Q: What does r2SCAN on r2SCAN+rVV10 geometries give for a surface Ge atom (bonded to 3 Ge, and to N of the adsorbate; 0.7 Å below the adsorbate-free surface's top heavy atom) beside intact adsorbed N2H4 on clean Ge(100)-p(2×2) with buckled dimers (adsorbed at an areal density of 0.78/nm²)?
A: The Q_Bader of Ge (ground state) is 0.24 e and the final-state Bader charge of Ge, including the core-hole charge is 0.04 e.

Q: What does DFT-r2SCAN give for a Ge–Ga defect pair (GeAl–GaAl) in aluminium nitride (charge +1, atom: Ge with 4 N at 1.87 to 1.88 Å, part of the defect)?
A: The QTAIM atomic charge of Ge in the ground state is 2.03 e.

Q: What does DFT-r2SCAN give for Hf replacing Ge (HfGe) in α-quartz germanium(IV) oxide (charge 0, atom: Ge with 4 O at 1.73 to 1.76 Å, 3.3 Å from the defect)?
A: The QTAIM atomic charge of Ge in the ground state is 2.51 e and the Ge Bader charge variation ΔQ with respect to the perfect lattice is -0.01 e.

Task: estimate the DFT-r2SCAN result for an extra Ge atom in amorphous Ru70Ta30 (relaxed from the largest voids, mean over sites) (remark: a learned potential made the glass).
Answer: Ge Bader charge at the local minimum -0.21 e, Bader volume of Ge at rest 14.1 Å3, atomic magnetic moment of Ge at a local energy minimum 0 μ_B and first-neighbour distance of the Ge atom at its local energy minimum 2.43 angstrom

Task: estimate the DFT-r2SCAN result for Ge replacing Ta (GeTa) in TiTaN2 in I41/amd (ordered phase of the alloy).
Answer: Ge Bader charge 1.85 e, local magnetic moment on Ge 0 μ_B, Ω_rel -0.2 Å3 and shortest germanium-nitrogen distance 2.03 angstrom

Q: What does DFT-r2SCAN give for interstitially incorporated Ge in amorphous Ta50N32O18 (atom relaxed after insertion at the largest voids, unweighted mean over sites) (remark: a learned potential made the glass)?
A: The net Bader charge on Ge at the saddle point of the lowest-barrier jump is 0.18 e, the Ge Bader volume in the transition state for the lowest-barrier migration hop is 17.2 Å3, the magnetic moment of Ge at the easiest hop's saddle is 0 μ_B and the d_min(Ge–X), X = any atom, at the lowest-energy-barrier saddle point is 1.99 angstrom.

Q: What does DFT-r2SCAN give for an extra Ge atom in amorphous Ta4N (relaxed from the largest voids, mean over sites) (remark: a learned potential made the glass)?
A: The net Bader charge on Ge at the saddle point of the lowest-barrier jump is -1.15 e, the Ge Bader volume in the transition state for the lowest-barrier migration hop is 18.8 Å3, the magnetic moment of Ge at the easiest hop's saddle is 0 μ_B and the d_min(Ge–X), X = any atom, at the lowest-energy-barrier saddle point is 2.51 angstrom.

Task: estimate the DFT-r2SCAN result for Ge replacing Nb (GeNb) in columbium carbide in Fm-3m.
Answer: Ge Bader charge 1.36 e, local magnetic moment on Ge 0 μ_B, Ω_rel -0.4 Å3 and shortest germanium-carbon distance 2.20 angstrom